PBEsol predicts that Si at the Ge position in Ga2Co3Ge (space group No. 65) (1 in 4) has a cell parameter a of 4.024 Å, a length of lattice vector b of 12.10 Å, a lattice parameter c of 2.829 Å, a mean distance between the dopant and its 8 nearest neighbours of 2.392 Å and a ΔV/V (per-atom volumes) of -1.021 %. r²SCAN predicts that Cu at the Si position in ilmenite-type MgSiO3 (1 in 8) has a cell parameter a of 4.762 Å, a lattice parameter c of 13.57 Å, a mean distance between the dopant and its 6 nearest neighbours of 1.919 Å and a ΔV/V (per-atom volumes) of 1.409 %. r²SCAN predicts that Sn at the Zr position in Ruddlesden-Popper ZrBa2O4 (1 in 5) has a cell parameter a of 4.185 Å, a lattice parameter c of 13.46 Å, a mean distance between the dopant and its 6 nearest neighbours of 2.084 Å and a ΔV/V (per-atom volumes) of -0.667 %. r²SCAN predicts that Br substituting for At (site 1 of 4) in CdAt3 (space group C2) (1 in 24) has a cell parameter a of 13.09 Å, a length of lattice vector b of 7.093 Å, a lattice parameter c of 9.420 Å, a mean distance between the dopant and its 2 nearest neighbours of 2.657 Å and a ΔV/V (per-atom volumes) of -0.848 %. HSE06 predicts that K4Au2PBi (space group Amm2) has a cell parameter a of 6.650 Å, a length of lattice vector b of 10.34 Å, a lattice parameter c of 7.631 Å, a density of 5.003 g/cc, an average nearest-neighbor distance of 2.952 Å and an average bond length from Bi to its 2 closest atoms of 2.751 Å. r²SCAN predicts that Al at the Zn position (next to 2 Se and 2 Te) in ordered Hg0.5Zn0.5Se0.5Te0.5 (space group No. 1) (1 in 8) has a cell parameter a of 4.365 Å, a length of lattice vector b of 7.480 Å, a lattice parameter c of 7.561 Å, a mean distance between the dopant and its 4 nearest neighbours of 2.535 Å and a ΔV/V (per-atom volumes) of 1.254 %. rVV10 gives VZrHf2Se8 (space group No. 10) a cell parameter a of 6.467 Å, a length of lattice vector b of 3.726 Å and a lattice parameter c of 12.26 Å. r²SCAN gives ZrCoSi (space group P21/m) a cell parameter a of 6.340 Å, a length of lattice vector b of 3.831 Å and a lattice parameter c of 10.86 Å.